Calculated properties

With HSE, we obtain for YPd2P2 [P4/mmm] a bulk modulus of 131 GPa. With DD-r²SCANH, we obtain for Pb₂Sn₂Se₂STe [No. 8] a theoretical smallest valence-to-conduction band gap at the same k-point of 0.562 eV.